cubic Ca12SnSi3O4 (Im-3m, No. 229) | r²SCAN | density 2.920 g cm⁻³ | average distance from each atom to its closest neighbor 2.562 Å | a-axis lattice constant 9.475 Å | average bond length from Sn to its 12 closest atoms 3.377 Å | average bond length from Si to its 12 closest atoms 3.341 Å
monoclinic lanthanum aluminum telluride (LaAlTe2) (Pm, No. 6), Te-site Bi (BiTe) (next to 1 Al), 1 in 12 | HSE06 | substitution energy 2.01 eV